DFT results

## wurtzite Al0.67Sc0.33N with Y on 16.7% of the cation sites, (0001) film at -2% biaxial strain, one quasi-random Al24Sc16Y8N48 cell, uniform polarization reversal through the layered hexagonal structure
r2SCAN+rVV10 results
Ps along c (ΔP/2): 104.4 μC/cm2
mean anion shift relative to the cation sublattice: 1.085 Å
effective charge of an anion over its travel: -2.98 e

## polar o-phase of Hf0.5Zr0.5O2 (Pca2₁), (101) film at +1% biaxial strain, one quasi-random Hf16Zr16O64 cell, uniform polarization reversal with the polar and spacer layers swapping roles
DFT (PBEsol) results
remark: not checked against measurements
Ps along c (ΔP/2): 52.0 μC/cm2